According to DFT-r2SCAN, Y2ZnNiB2N2 (space group P-4m2) has a ρ(300 K) of 21.3 μΩ-cm.